{"compound": "C16H15", "space_group": "P-1", "method": "HSE06+D3(BJ)", "remark": "doubtful: the cell isn't fully relaxed", "enthalpy of formation [eV atom⁻¹]": -0.06}
{"compound": "Cu2TlIn5P4S4", "space_group": "I-42m", "method": "MACE-MPA-0 (machine-learned potential)", "enthalpy of formation [eV atom⁻¹]": -0.28}
{"compound": "Au4Ge", "space_group": "I-42m", "method": "hybrid DFT (HSE06)", "remark": "doubtful: it includes the strain energy of another functional's geometry", "enthalpy of formation [eV atom⁻¹]": 0.07}
{"compound": "Au2In3Sn2", "space_group": "I4mm", "method": "SevenNet-0 (machine-learned potential)", "enthalpy of formation [eV atom⁻¹]": -0.08}
{"compound": "ordered SrTe0.25Se0.75", "space_group": "I4/mmm", "method": "hybrid DFT (HSE06)", "enthalpy of formation [eV atom⁻¹]": -2.16}
{"compound": "Ag2ZnO4", "space_group": "I4_1/a", "method": "rev-vdW-DF2", "remark": "doubtful: it includes the strain energy of another functional's geometry", "enthalpy of formation [eV atom⁻¹]": -0.52}
{"compound": "In2SnCl4", "space_group": "C2/m", "method": "DFT-PBEsol", "enthalpy of formation [eV atom⁻¹]": -0.86}
{"compound": "Sc4Ru", "space_group": "R-3m", "method": "DFT (LDA)", "remark": "doubtful: it includes the strain energy of another functional's geometry", "enthalpy of formation [eV atom⁻¹]": -0.22}
{"compound": "C4H4Cl2HgN2", "space_group": "C2/c", "method": "rVV10", "enthalpy of formation [eV atom⁻¹]": -0.16}
{"compound": "Ga3AlAsSb3", "space_group": "R3m", "method": "DFT (LDA)", "remark": "doubtful: it includes the strain energy of another functional's geometry", "enthalpy of formation [eV atom⁻¹]": -0.17}
{"compound": "Zn2OS", "space_group": "Pmmn", "method": "DFT-PBEsol", "enthalpy of formation [eV atom⁻¹]": -0.93}
{"compound": "Li2GeSe3", "space_group": "Imm2", "method": "DFT (r2SCAN)", "enthalpy of formation [eV atom⁻¹]": -0.90}
{"compound": "CoPd2NiGe8", "space_group": "C2", "method": "hybrid DFT (HSE06)", "remark": "doubtful: it includes the strain energy of another functional's geometry", "enthalpy of formation [eV atom⁻¹]": -0.13}
{"compound": "HgNi2O4", "space_group": "Fd-3m", "method": "PBE+U", "enthalpy of formation [eV atom⁻¹]": -0.85}
{"compound": "CaCuF6", "space_group": "C2/m", "method": "WC", "remark": "doubtful: it includes the strain energy of another functional's geometry", "enthalpy of formation [eV atom⁻¹]": -2.18}
{"compound": "SrNiS2O", "space_group": "Cmcm", "method": "DFT-PBEsol", "enthalpy of formation [eV atom⁻¹]": -1.19}